Within LAK on r2SCAN geometries, a Ga atom (bonded to 4 O; to 5 O without the defect; 3.78 Å from the defect) at an O vacancy holding one H (charge -1; as H on metal; the missing O was bonded to 2 In and 1 Ga; nearest metals Ga at 1.6 Å, In at 1.9 Å, In at 2.3 Å, In at 3.2 Å and Zn at 3.3 Å) in amorphous indium gallium zinc oxide with an atomic ratio of In:Ga:Zn = 1:2:1 (remark: such values missed their lab check; a learned potential made the glass; metals trap two of the electrons, and in HSE06 such forms are almost never as stable as charge +1) is found to have a NQCC C_Q for Ga-71 of 21.5 MHz.